Simulation summary

When Mg₅AgIn₄ intermetallic (P4/mmm) is calculated with r2SCAN, the small-sphere absorption in water over the 400–700 nm range is 6.9 μm²/μm³ and the small-sphere absorption in water over the 700–1350 nm range is 1.5 μm²/μm³.
When KTl₃F₆ (potassium thallium fluoride) (P2₁/c) is calculated with r2SCAN, the DOS effective mass md* of the conduction band is 2.7 m₀, the conduction band effective density of states Nc at 300 K is 1.1e+20 cm^-3, the splitting between the lowest and second-lowest conduction bands is 0.00 eV, the effective mass of a hole (m*h) is 4.7 m₀, the hole density-of-states effective mass is 4.7 m₀ and the effective DOS Nv (T = 300 K) is 2.5e+20 cm^-3.
When Sc₂Rh₅B₂As (P4/mbm) is calculated with r2SCAN, the closest Rh–B contact distance is 2.21 Å, the closest Sc–B contact distance is 2.61 Å and the closest Rh–As contact distance is 2.62 Å.
When NaCd₂AlO₄ (sodium cadmium aluminum oxide) (I-42m) is calculated with r2SCAN, the V/N is 14.1 Å³/atom.